Simulation summary

Crystal	Symmetry	Case	Theory	Remark	Defect formation enthalpy with the Fermi energy at midgap [eV]
Al₂SbAs	I4̄2d	Sb on the As site, in the growth that favours it most	r²SCAN+rVV10 with HSE06 band edges	-	0.17
La4Al2O9	P21/c	O vacancy, site 4e at 0.43 0 0.11, in the growth that favours it most	r²SCAN with HSE06 band edges	further charges may be stable	-1.16
Zn₂SiO₄-III	-	O vacancy, site 4c at 0.39 0.25 0.86, in the growth that favours it most	r²SCAN with HSE06 band edges	further charges may be stable	1.93
Ga₃AlN₄	Pm	substitutional Co impurity at the Ga site, site 1b at 0.0 0.5 0.5, in the growth that favours it most	r²SCAN with HSE06 band edges	-	2.45
CdZn₄Se₄S	Imm2	substitutional F impurity at the Se site, site 4d at 0 0.3 0.27, in the growth that favours it most	r²SCAN with HSE06 band edges	-	1.00
HgBeS₂	I4̄2d	substitutional Li impurity at the Hg site, in the growth that favours it most	r²SCAN with HSE06 band edges	-	-0.16
Li₅TaO₅	C2/m	substitutional Mg impurity at the Li site, site 4i at 0.29 0 0.15, in the growth that favours it most	r²SCAN with HSE06 band edges	further charges may be stable	-0.94
Ca₅Ge₃O₁₁	P1̄	Ca vacancy, site 2i at 0.0 0.03 0.24, in the growth that favours it most	r²SCAN with HSE06 band edges	-	1.88
MgCd4S5	R3m	Tm on Cd's site, site 3a at 0 0 0.8, in the growth that favours it most	r²SCAN+rVV10 with HSE06 band edges	-	0.41
Zn₂TeSe	P3m1	substitutional N impurity at the Se site, in the growth that favours it most	r²SCAN+rVV10 with HSE06 band edges	-	1.66
CaGa₂S₄	Fddd	substitutional Li impurity at the Ca site, site 8b at 0.12 0.12 0.62, in the growth that favours it most	r²SCAN with HSE06 band edges	further charges may be stable	0.28
Ge₄Se₃S	P1̄	substitutional Ti impurity at the Ge site, site 2i at 0.24 0.62 0.62, in the growth that favours it most	r²SCAN+rVV10 with HSE06 band edges	-	2.12